Calculated properties

orthorhombic Pca2₁ HfO$_{2}$, stress-free, lowest unconstrained path found for polarization reversal in 32 formula units
functional: r²SCAN+rVV10
transition-state volume per cation: 32.84 Å3
calculated E$_{gap}$ (at the transition state): 5.0 eV